Formula & System & Functional & Remark & C_Q (e²qQ/h) of ¹⁷O [MHz] \\
\hline
reduced-density amorphous InGaZnO$_4$ (ρ = 5.53 g cm⁻³) & O atom (bonded to 1 Ga and 2 Zn; 3.73 Å from the defect) at an O vacancy (charge +2; the missing O was bonded to 2 In and 1 Zn; nearest metals In at 2.2 Å, In at 2.4 Å, Zn at 2.6 Å, Zn at 3.7 Å and Zn at 3.7 Å) & LAK on r2SCAN geometries & such values missed their lab check; a learned potential made the glass & 4.76 \\